DFT results

According to HSE12s, Mg3Sr2BaO6 in C2 (+3% [100]/[010] shear strain) has an electron effective mass m* of 0.43 m_e. At the rev-vdW-DF2 level, C6NH6Br3 in P21/m ((001) plane strained biaxially by -2%) (remark: doubtful) shows an electron effective mass m* of 2.26 m_e. According to LDA, filled beta-cristobalite-type TaCsN2 has an electron effective mass m* of 0.36 m_e. At the GGA-PBEsol level, ordered Ba0.5Sr0.5ZrO3 in Pmma (Pmma atomic arrangement with 67% mixed pairs) shows an electron effective mass m* of 0.53 m_e. According to mBJ, Cs6BiSbSe6 in R3m has an electron effective mass m* of 0.80 m_e. According to r2SCAN+rVV10, Ge4Se3Te in Pm (-1.6% uniaxial strain along [010]) (remark: doubtful) has an electron effective mass m* of 0.28 m_e. According to r2SCAN+SOC, ordered Ga0.5Al0.5As in P3m1 (cell parameters taken from GaAlP2) has an electron effective mass m* of 0.28 m_e. According to rev-vdW-DF2, HfP2O6F2 in P-3m1 has an electron effective mass m* of 0.91 m_e. According to LAK, Cd3PbS4 in Pm (+2.25% biaxial (001) strain at constant perpendicular cell length) has an electron effective mass m* of 0.30 m_e. At the mBEEF level, MgCdC2N4 in R-3m shows an electron effective mass m* of 0.87 m_e. According to r2SCAN+rVV10, NbVO5 in P4/nmm (-0.75% [100] uniaxial strain) (remark: doubtful) has an electron effective mass m* of 1.57 m_e. At the HSE level, anatase TiO2 shows an electron effective mass m* of 0.61 m_e. Measurements on it find an electron mass of 1 m_e (anatase, smallest effective mass, slightly oxygen-deficient). At the r²SCAN level, β-CuCNS in R3m (-0.8% uniaxial strain along [11-20]) (remark: doubtful) shows an electron effective mass m* of 1.57 m_e. According to GGA-PBEsol, Sc2MgSiSe6 in R-3 has an electron effective mass m* of 0.85 m_e. According to HSE, ordered Cs0.5Rb1.5PBr5 in Pmm2 (remark: doubtful) has an electron effective mass m* of 0.64 m_e. At the LDA level, C5H5Cl3Ti in P21/m (at 0.5 GPa) (remark: doubtful) shows an electron effective mass m* of 3.86 m_e. At the HLE16 level, C5H4Br2OS2 in C2/c (P = 1 GPa) (remark: doubtful: the result may have an error that comes from the set-up or the analysis) shows an electron effective mass m* of 2.10 m_e. At the LDA level, C2H18CdN2O12S2 in P-1 (P = 1 GPa) shows an electron effective mass m* of 1.06 m_e. According to rev-vdW-DF2, IF3 in P-1 (remark: doubtful: it relaxed to a cell whose proportions differ from the given one's by over 8%) has an electron effective mass m* of 2.16 m_e. According to HSE, a sheet of ordered W0.5Mo0.5O3 has an electron effective mass m* of 0.54 m_e. According to r2SCAN+D3(BJ), ordered Cs0.5Rb0.5CaAs in P4mm has an electron effective mass m* of 0.25 m_e. At the vdW-DF3-opt1 level, ZrCdN2 in P3m1 (cell parameters taken from ZnZrN2) shows an electron effective mass m* of 0.42 m_e. According to HSE, Ga7N2P2As3 in Cm has an electron effective mass m* of 0.11 m_e. At the GGA-PBEsol level, Ag2ZnSiS4 in I-4 shows an electron effective mass m* of 0.19 m_e.